Calculated properties

Q: What does r2SCAN ΔSCF on r2SCAN+rVV10 geometries give for a Cl atom (bonded to Al of the surface) of the adsorbed product of the step BCl3 → BCl2* + Cl* on bare α-Al2O3(0001) (coverage 0.73 per nm²) (remark: its lab check passed, but had no case like this; the product may have lower forms)?
A: The Cl 2p3/2 binding energy (referenced to the vacuum level of the adsorbate-free surface, calibrated to one measured line) is 203.22 eV.